Computed values

PBE0-D3(BJ)//ωB97X-D3(BJ) run on the gas-phase dissociative ionization e⁻ + HfCp(NMe2)2 → HfCp(NMe2)⁺ (rearranged) + NMe2 + 2 e⁻ (remark: not checked against measurements) finished: thermochemical threshold at 0 K = 9.23 eV
transition-state theory on optB88-vdW//r2SCAN+rVV10 run on amorphous Si3N4 with 4.3 NH2 and 4.3 NH per nm², tetrakis(dimethylamido)hafnium adsorbed on a full inhibitor layer of butanoic acid (bound by nPrCOOH + NH2* → C4H7O2* + NH3; 4.3 per nm²), 1.16 nm² cell, gas at 10 Pa (remark: not checked against measurements; one patch of a glass that a learned potential made; the slab has a lower form; with estimated vibrations) finished: base-10 logarithm of the equilibrium fractional coverage of the intact adsorbate at 250 °C, without reactions = -6.2